{"compound": "4H-SiC", "system": "Nb-for-Si substitution (Nb_Si), 4H polytype, quasi-cubic Si site, q = -1, spin moment 2 μ_B", "method": "r2SCAN", "remark": "rough, as its electronic state depends on the k-points", "displacement of Nb from the lattice site [Å]": 0.26}
{"compound": "alpha-Ge", "system": "substitutional Nb impurity (Nb_Ge), neutral defect with 1 unpaired electron, Nb moves off the site, effectively an interstitial with an adjacent vacancy", "method": "r2SCAN", "remark": "rough, as its electronic state depends on the k-points", "displacement of Nb from the lattice site [Å]": 2.24}